{"formula": "potassium lithium actinium antimonide (KLi₂AcSb₂)", "sg": "#164", "xc": "r²SCAN+rVV10", "mean Bader atomic volume of potassium [Å^3]": 23.2, "mean Bader atomic volume of lithium [Å^3]": 4.4, "mean Bader atomic volume of actinium [Å^3]": 28.6, "mean Bader atomic volume of antimony [Å^3]": 59.4}
{"formula": "BaLa₈Co₄ intermetallic", "sg": "#87", "xc": "DFT (r2SCAN)", "mean Bader atomic volume of barium [Å^3]": 44.5, "mean Bader atomic volume of lanthanum [Å^3]": 33.0, "mean Bader atomic volume of cobalt [Å^3]": 26.6}
{"formula": "Rb4PuO4", "sg": "C2/m", "xc": "r²SCAN+rVV10", "mean Bader atomic volume of rubidium [Å^3]": 37.8, "mean Bader atomic volume of plutonium [Å^3]": 15.7, "mean Bader atomic volume of oxygen [Å^3]": 16.4}
{"formula": "niobium tin arsenide (Nb₁₂Sn₃As)", "sg": "#47", "xc": "DFT (r2SCAN)", "mean Bader atomic volume of niobium [Å^3]": 17.1, "mean Bader atomic volume of tin [Å^3]": 22.1, "mean Bader atomic volume of arsenic [Å^3]": 20.3}